DFT results

Nb2W2O11 in R-3m, sheet, 1 layer
functional: rVV10
ionization potential: 8.99 eV

Ge4SSe3 in P21/m, sheet, 2-layer stack
functional: sX-LDA
ionization potential: 5.21 eV